{"formula": "clean TiC(100) surface", "case": "ordered monolayer of the phosphonic acid C6H7O3P (R-PO(OH)2 → RPO3H* + ½ H2, R = phenyl), 3.57 molecules per nm², 1 per cell", "xc": "r2SCAN+rVV10 on rev-vdW-DF2 geometries", "remark": "not checked against measurements", "ΔE_rxn per molecule (vs uncoated surface + gas, negative if favourable) [eV]": -2.25, "work function of the surface without the monolayer [eV]": 4.57}